When Na on Mg's site next to Ti on Mg's site in MgO (space group Fm-3m) (charge -1, spin 1, about C2v symmetry, nucleus: Ti with 6 O at 2.13 to 2.20 Å, part of the defect and with the most spin) is calculated with PBEsol on HSE06 geometries, the local spin population from Voronoi analysis is 1.586 electrons.
When Ga incorporated on the Si sublattice next to Sn incorporated on the Si sublattice (GaSi–SnSi) in alpha-quartz silica (space group P3221, No. 154) (charge 0, spin 1/2, about C1 symmetry, nucleus: Sn with 4 O at 1.89 to 2.00 Å, part of the defect, 2.0 Å from the atom with the most spin) is calculated with PBEsol on HSE06 geometries, the local spin population from Voronoi analysis is -0.006 electrons.
When Cr incorporated on the Zr sublattice (CrZr) in m-zirconia (charge 0, spin 1, about C1 symmetry, nucleus: Zr with 7 O at 2.04 to 2.28 Å, 3.1 Å from the atom with the most spin) is calculated with DD-PBE0 on HSE06 geometries, the local spin population from Voronoi analysis is 0.005 electrons.
We ran DD-PBE0 on HSE06 geometries on Mg incorporated on the Hf sublattice next to W incorporated on the Hf sublattice (MgHf–WHf) in monoclinic hafnium oxide (charge -1, spin 1/2, about C1 symmetry, nucleus: W with 7 O at 1.86 to 2.22 Å, part of the defect and with the most spin) and found that its local spin population from Voronoi analysis is 0.754 electrons.
When Hf incorporated on the Si sublattice next to O incorporated on the N sublattice (HfSi–ON) in beta-silicon nitride (charge 0, spin 1/2, on the N site with 3 Si at a mean 1.73 Å, about Cs symmetry, nucleus: Si with 4 N at 1.68 to 1.76 Å, 2.95 Å from the atom with the most spin, mean of 2 alike) is calculated with PBEsol on HSE06 geometries (remark: this charge is never the stable one), the local spin population from Voronoi analysis is 0.073 electrons.
When Al on Si's site next to N on O's site in HfSiO4 (space group I41/amd) (charge +1, spin 1/2, about C1 symmetry, nucleus: Si with 4 O at 1.60 to 1.75 Å, 2.55 Å from the atom with the most spin) is calculated with PBEsol on HSE06 geometries (remark: this charge is never the stable one), the local spin population from Voronoi analysis is 0.011 electrons.
We ran HSE06 hybrid DFT on Al incorporated on the Si sublattice next to an O vacancy (AlSi–VO) in zircon-type ZrSiO4 (charge +2, spin 1/2, about C1 symmetry, nucleus: Si with 4 O at 1.61 to 1.68 Å, 3.31 Å from the atom with the most spin) and found that its local spin population from Voronoi analysis is 0.000 electrons.
When Ta incorporated on the Si sublattice (TaSi) in 4H-silicon carbide (space group P63mc, No. 186) (4H polytype, charge 0, spin 1/2, on the quasi-cubic site of Si, about C1 symmetry, nucleus: Si with 4 C at 1.85 to 1.89 Å, 3.15 Å from the atom with the most spin, mean of 2 alike) is calculated with PBEsol on HSE06 geometries (remark: not fully relaxed), the local spin population from Voronoi analysis is 0.019 electrons.
When Mn incorporated on the Ga sublattice next to O incorporated on the N sublattice (MnGa–ON) in gallium nitride (charge +1, spin 2, about Cs symmetry, nucleus: Mn with 3 N at 1.93 to 1.94 Å and 1 O at 2.15 Å, part of the defect and with the most spin) is calculated with r2SCAN on HSE06 geometries, the local spin population from Voronoi analysis is 3.773 electrons.
We ran DD-PBE0 on HSE06 geometries on Hf incorporated on the Y sublattice next to an Y vacancy (HfY–VY) in cubic yttrium oxide (space group Ia-3, No. 206) (charge -1, spin 1/2, on the Y site with 6 O at a mean 2.28 Å and the Y site with 6 O at a mean 2.28 Å, about C1 symmetry, nucleus: Hf with 6 O at 1.98 to 2.27 Å, part of the defect, 5.67 Å from the atom with the most spin) (remark: this charge is never the stable one) and found that its local spin population from Voronoi analysis is 0.000 electrons.
We ran PBEsol on HSE06 geometries on antisite In on the P sublattice (InP) in indium phosphide (charge +2, spin 1, about C3v symmetry, nucleus: P with 4 In at 2.54 to 2.55 Å, 8.39 Å from the atom with the most spin, mean of 6 alike) (remark: the ground state is unsure) and found that its local spin population from Voronoi analysis is 0.017 electrons.
We ran DD-PBE0 on HSE06 geometries on Zn incorporated on the Al sublattice next to an interstitial Cu atom (Zn_Al–Cu_i) in α-alumina (space group R-3c, No. 167) (charge +1, spin 1/2, about C1 symmetry, nucleus: Cu with 6 O at 1.95 to 2.09 Å, 1 Zn at 2.18 Å and 1 Al at 2.28 Å, part of the defect and with the most spin) and found that its local spin population from Voronoi analysis is 0.742 electrons.